According to r2SCAN+U, tetragonal sodium ferrite (NaFeO2) (I-42d, no. 122) has an epitaxial strain on Ni(001) (best simple symmetry-preserving lattice match) of 3.4 %.